DFT results

Zr4NiGa (I422), (100) surface, 10.0 Å film by optB88-vdW => theoretical band gap 0.00 eV
AgMgSc4, (101) film, about 13 Å thick, with Y for the outermost Sc by DFT-HSE06 => theoretical band gap 0.00 eV